Simulation summary

1. C8H8O14P2Sn4 in P21/c: r2SCAN+rVV10 C44 16.5 GPa, C55 12.7 GPa, C66 15.9 GPa, C15 4.7 GPa, C25 3.5 GPa, C35 2.1 GPa
2. Sr2Te2S5 in No. 2: r2SCAN+rVV10 C11 52.6 GPa, C12 27.9 GPa, C13 21.5 GPa, C22 56.2 GPa, C23 24.9 GPa, C33 56.8 GPa
3. BaPt5Ge2 in No. 71: r²SCAN C11 194 GPa, C12 108 GPa, C13 108 GPa, C22 307 GPa, C23 93.1 GPa, C33 200 GPa
4. Ca2CoZrO6 in P21/c: r2SCAN+U C11 287 GPa, C12 140 GPa, C13 109 GPa, C22 287 GPa, C23 109 GPa, C33 319 GPa
5. Mg8IrPt2 in No. 12: r²SCAN C44 44.0 GPa, C55 13.4 GPa, C66 36.1 GPa, C15 -19.5 GPa, C25 0.2 GPa, C35 -0.1 GPa
6. tetraberyllium boride in No. 129: r²SCAN C11 385 GPa, C12 -16.5 GPa, C13 50.4 GPa, C33 326 GPa, C44 182 GPa, C66 117 GPa
7. LaPt2ZnGa in No. 119: r²SCAN C11 143 GPa, C12 97.2 GPa, C13 115 GPa, C33 155 GPa, C44 28.1 GPa, C66 3.8 GPa
8. Y5SeS5 in No. 12: r²SCAN C11 145 GPa, C12 25.4 GPa, C13 49.9 GPa, C22 203 GPa, C23 27.0 GPa, C33 152 GPa
9. Sc2V3Si4 in P21/c: r²SCAN C44 103 GPa, C55 102 GPa, C66 132 GPa, C15 -0.1 GPa, C25 -9.1 GPa, C35 -4.2 GPa
10. Nb3WB4 in No. 6: r²SCAN C11 546 GPa, C12 153 GPa, C13 165 GPa, C22 563 GPa, C23 179 GPa, C33 541 GPa
11. La6Ge2VS14 in P3: r²SCAN C11 109 GPa, C12 38.0 GPa, C13 46.5 GPa, C33 93.8 GPa, C44 37.4 GPa, C14 -1.2 GPa
12. 4H-SnS2 in P63mc: r2SCAN+rVV10 C11 135 GPa, C12 35.8 GPa, C13 11.0 GPa, C33 28.4 GPa, C44 9.6 GPa
13. Zr4Au3 in No. 139: r²SCAN C11 195 GPa, C12 105 GPa, C13 107 GPa, C33 158 GPa, C44 70.6 GPa, C66 62.6 GPa
14. C26H22MnN12 in No. 2: r2SCAN+rVV10 C44 4.0 GPa, C55 5.8 GPa, C66 8.0 GPa, C14 0.6 GPa, C15 4.5 GPa, C16 -2.0 GPa
15. Ba2ZnSbP in No. 11: r2SCAN+rVV10 C44 27.2 GPa, C55 13.0 GPa, C66 17.6 GPa, C15 3.9 GPa, C25 -2.0 GPa, C35 3.2 GPa
16. Y5Co5Ga in Cmcm: r²SCAN C11 133 GPa, C12 63.1 GPa, C13 59.7 GPa, C22 90.4 GPa, C23 58.2 GPa, C33 125 GPa